{"compound": "ScAgSnS3 (scandium silver tin sulfide)", "space_group": "Cmcm, No. 63", "method": "PBEsol", "atomic volume [Å3/atom]": 21.5}
{"compound": "Cd2 Mg1 S1 Te3 Zn1", "space_group": "Cm, No. 8", "method": "PBEsol", "atomic volume [Å3/atom]": 29.7}
{"compound": "CaLaAsSe", "space_group": "R3m", "method": "r2SCAN", "atomic volume [Å3/atom]": 28.4}
{"compound": "Au-Cu-In compound AuCuIn4", "space_group": "P4/mmm, No. 123", "method": "MACE-MPA-0 (machine-learned potential)", "atomic volume [Å3/atom]": 23.5}